r2SCAN + spin-orbit coupling run on NaMgMoF6 in P-31c finished: anisotropy constant K = 1.39 MJ/m³, magnetic anisotropy ΔE = 1.0 meV per magnetic atom, anisotropy field = 12 T, κ (magnetic hardness) = 4.47, BH_max limit = 17 kJ/m³
r2SCAN + spin-orbit coupling run on FeCu₂Al₃ in P4/mmm finished: anisotropy constant K = 0.077 MJ/m³, magnetic anisotropy ΔE = 0.036 meV per magnetic atom